DFT results

Within PBE, CoCuSi2 (Pmn21) is found to have an enthalpy of formation of -0.21 eV per atom.